Computed values

1. cubic Ir$_{2}$Si in Fm$\bar{3}$m: HSEsol density of states within about 0.2 eV of the Fermi level 0.609 states/eV per atom, mean Fermi velocity 8.252 10⁵ m/s
2. orthorhombic SrAuO$_{2}$ in Cmmm: DFT-LDA density of states within about 0.2 eV of the Fermi level 0.067 states/eV per atom
3. EuPd3B in Pm-3m: PBEsol+SOC density of states within about 0.2 eV of the Fermi level 1.848 states/eV per atom, largest spin moment on one atom 6.387 μB, largest orbital moment on one atom, in size 0.640 μB
4. alpha-CTa2 in P-3m1: r²SCAN+rVV10 density of states within about 0.2 eV of the Fermi level 0.224 states/eV per atom, mean Fermi velocity 5.014 10⁵ m/s
5. rhombohedral In$_{2}$Se$_{3}$ (diindium triselenide) in R$\bar{3}$m, under 2 GPa: WC (remark: doubtful) density of states within about 0.2 eV of the Fermi level 0.890 states/eV per atom
6. rhombohedral NbMoS$_{4}$ in R3m: HSE06+D3(BJ) (remark: doubtful: the average over energy may be far from the value at the Fermi level itself, and can even change the other way) density of states within about 0.2 eV of the Fermi level 0.319 states/eV per atom
7. trigonal Co$_{6}$CAs$_{2}$ in P$\bar{3}$1m, under 10 GPa: HSE06 hybrid DFT density of states within about 0.2 eV of the Fermi level 0.306 states/eV per atom, spin polarisation near the Fermi level -32.31 %, largest spin moment on one atom 1.894 μB
8. Ni6BBi2 in Fm-3m, +1% uniaxial strain along [110], other dimensions held: r2SCAN meta-GGA density of states within about 0.2 eV of the Fermi level 0.800 states/eV per atom, energy relative to the unstrained cell 0.600 meV/atom, uniaxial stress, positive in tension 1.637 GPa
9. tetragonal RuCo$_{2}$CuAl$_{4}$ in I4/mmm, (001) plane strained biaxially by -0.75%: MS-PBEl density of states within about 0.2 eV of the Fermi level 0.266 states/eV per atom
10. tetragonal Zr$_{5}$WZn$_{2}$ in I4/mmm, at the lattice parameters of Ti$_{5}$WZn$_{2}$: MS-B86bl density of states within about 0.2 eV of the Fermi level 0.802 states/eV per atom
11. tetragonal Sr$_{2}$ZrTaO$_{6}$ in I4/m: TM density of states within about 0.2 eV of the Fermi level 0.217 states/eV per atom
12. CaSc2TiP4 in P2/m: DFT (PBEsol) density of states within about 0.2 eV of the Fermi level 0.192 states/eV per atom